Computed values

Formula; Symmetry; Case; Functional; Result
zirconium nitride bromide; -; atomically thin sheet; HSE06@PBE; calculated energy band gap 3.1 eV
BiSc2LaO6; R3; -; DFT (PBEsol); "C13 70.53 GPa; C33 149.4 GPa; C44 64.61 GPa"
RuSn2Ba3O9; P-3m1; -; DFT (PBE); total magnetic moment per atom 0.1 Bohr magnetons per atom
Cu3Au-type PtCu3; -; -; DFT (PBE); atomic volume 13 Å3/atom